Calculations on δ-yttrium dihydride (cell and coordinates from the r²SCAN meta-GGA) with GGA-PBEsol yield an average Fermi velocity of 6.42 ×10⁵ m/s.

With r2SCAN + SOC, we obtain for NbBe3 in R-3m, rhombohedral (cell and coordinates from the r²SCAN meta-GGA) an average Fermi velocity of 4.19 ×10⁵ m/s.

Calculations on Pd5HgP in P4/mmm, tetragonal (cell and coordinates from the r²SCAN meta-GGA) with GGA-PBEsol yield an average Fermi velocity of 6.20 ×10⁵ m/s.

Calculations on Au2TiAl in Fm-3m, cubic (cell and coordinates from the r²SCAN meta-GGA) with r2SCAN + SOC (remark: the lattice has imaginary phonons at 295 K in one or more functionals) yield an average Fermi velocity of 5.80 ×10⁵ m/s.